Simulation summary

Within MACE-MPA-0 (machine-learned potential), CuAu-I ordered In₀.₅Ga₀.₅As (P4̄m2) is found to have an average volume per atom of 26.8 Å3/atom. ordered In₀.₂₅Ga₀.₅Sc₀.₂₅N (P3m1) (+1% strain along the [0001] axis, no transverse cell relaxation) was studied in PBEsol, where its strain energy equals 1.103 meV atom⁻¹ and its axial stress under uniaxial loading (tensile positive) equals 2.738 GPa. GeO₆Si₂ (C222) (+1.6% strain along the [100] axis, no transverse cell relaxation) was studied in PBE, where its axial stress under uniaxial loading (tensile positive) equals 2.997 GPa. ordered InSe₀.₇₅S₀.₂₅ (P3m1) was studied in LDA (remark: doubtful: the gap is so narrow that the bands may be inverted), where its average electron effective mass equals 0.06 m₀.